HSE06, on the structure from r²SCAN, of the electrons alone, at long wavelengths predicts that CaO2 in Immm has a birefringence in HSE06 of 0.193 and a refractive index in HSE06 of 1.705. When CaO2 (tetragonal, I4/mmm) is measured, the refractive index is 1.895 (at 589 nm). r²SCAN+rVV10 gives the (0001) surface of Bi2RuTe4 in R-3m an ionization energy of 4.12 eV. r2SCAN gives K2Te in #136 an energy of formation of -1.11 eV/atom. r²SCAN+rVV10 predicts that In2KSe3TeTl in #4 (temperature: 300) has a lattice thermal conductivity along c at 300 K by the Boltzmann equation in r2SCAN of 0.96 W/(m K). G0W0@r²SCAN predicts that Cl6In3K in #26 (start: r²SCAN) has a quasiparticle weight Z at the Fermi level by G0W0 from r2SCAN of 0.60, a narrowing of the bands at the Fermi level by G0W0 from r2SCAN of -9 % and an occupied bandwidth by G0W0 from r2SCAN of 1.93 eV. HSE06 gives BeMgS4Si in #82 a computed band gap of 4.24 eV. r²SCAN+rVV10 gives AgAuGaAlTe4 in I-4 (temperature: 300) a lattice thermal conductivity in its best direction at 300 K by the Boltzmann equation in r2SCAN of 0.49 W/(m K), a mean lattice thermal conductivity with one isotope of each element at 300 K by the Boltzmann equation in r2SCAN of 0.46 W/(m K), a share of the heat-carrying phonons' scattering that is by four-phonon collisions at 300 K by the Boltzmann equation in r2SCAN of 35.2 %, a free path beyond which half of the heat is carried at 300 K by the Boltzmann equation in r2SCAN of 5.9 nm, a lattice thermal conductivity along a at 300 K by the Boltzmann equation in r2SCAN of 0.49 W/(m K) and a lattice thermal conductivity along b at 300 K by the Boltzmann equation in r2SCAN of 0.49 W/(m K). r2SCAN predicts that B2Mo4SiTc in #38 has a volume of 12.3 Å³/atom.